crystal & space group & method & mixing energy relative to Pb$_{2}$SeTe and Sn$_{2}$SeTe in the Pmm2 structure [meV atom⁻¹] \\
\hline
SnPbSeTe & C2 & WC & 2.471 \\